ZrN in Fm-3m, F trapped at a vacancy of N, F next to 6 Zr by r2SCAN -> minimum F-Zr distance 2.46 Å, d(F–V_N) with the vacancy at the nearest ideal N site 0.00 Å